Calculated properties

Within rev-vdW-DF2, tricarbonyl(2,3-dimethylbutadiene)ruthenium adsorbed on bare RuO2(110) (coverage 0.85 per nm², intact) is found to have a shortest bond from adsorbate C to surface O of 1.30 Å.
hexafluoroacetylacetone (enol) adsorbed on Ir(111), with a quarter layer of O in fcc hollows (2×2) (intact molecule, surface coverage 0.98 nm^-2) was studied in rev-vdW-DF2 (remark: a bond of the surface opens), where its shortest bond from adsorbate C to surface O equals 1.33 Å.